Formula & Space group & System & Method & Remark & Result \\
\hline
FeCoNi & Imm2 & +3% uniaxial strain along [010], other dimensions held & LDA & doubtful & density of electronic states g(E) within roughly 0.2 eV on either side of the Fermi level 1.442 states/eV per atom; spin polarization around the Fermi energy -30.85 % \\
LaNi2P2 & I4/mmm & uniaxially strained by -2% along [110] & PET-MAD-S 1.6 (machine-learned potential) & doubtful: it relaxed to a cell whose proportions differ from the given one's by over 8% & elastic strain energy 2.942 meV per atom; σ_uniaxial (tensile > 0) -2.903 GPa \\
Zr4CN3 & R-3m & biaxially strained by +1.5% in the (10-10) plane, cell otherwise fixed & PBEsol & - & ⟨d_NN⟩ 2.294 angstrom; shortest bond length from C to its first coordination sphere 2.301 angstrom; longest C–X distance (X = first-shell neighbor) 2.315 angstrom \\
CdHgSe2 & P-4m2 & - & PET-OMat-S (machine-learned potential) & - & cell volume per atom 30.4 Å³/atom \\
GaAlPSb & Pmm2 & - & r2SCAN+D3(BJ) & - & B_0 72 GPa \\
Sr2HfZrO6 & I4/m & - & PBEsol & - & electron effective mass 0.66 m_e \\
MoWN2 & P-6m2 & +2.4% biaxial strain in the (10-10) plane & PBEsol & - & cell volume per atom 10.4 Å³/atom \\
Na3LiI4 & P-43m & - & r2SCAN & - & electron effective mass 0.36 m_e \\
BaZnCd2O4 & P4/mmm & - & PBE & - & heat of formation -1.06 eV per atom \\
SnCO4 & Cc & - & PBE & - & heat of formation -1.15 eV per atom \\
calcium disilicide & Fm-3m & - & revPBE & doubtful & mean Fermi speed 5.337 10⁵ m/s \\
TiVCo2Si2 & Pmn21 & +1.5% (001) biaxial strain & PET-MAD-S 1.6 (machine-learned potential) & - & cell volume per atom 12.4 Å³/atom \\
NbTaN2 & P-6m2 & biaxially strained by -1.5% in the (0001) plane, cell otherwise fixed & PBE & - & density of electronic states g(E) within roughly 0.4 eV on either side of the Fermi level 0.176 states/eV per atom; elastic strain energy 13.04 meV per atom; mean in-plane normal stress in the tension-positive convention -13.29 GPa \\
CuNi2TeO6 & R3 & - & PBE & - & magnetic moment per atom 0.10 Bohr magnetons per atom \\
Pb3Ti2SnO9 & Pm & biaxially strained by +2.25% in the (001) plane, cell otherwise fixed & LDA+U & - & harmonic mean of the directional hole effective masses 0.669 m_e \\
β-MgPd3 & - & - & PBE+SOC & doubtful: it includes the strain energy of another functional's geometry & heat of formation -0.48 eV per atom \\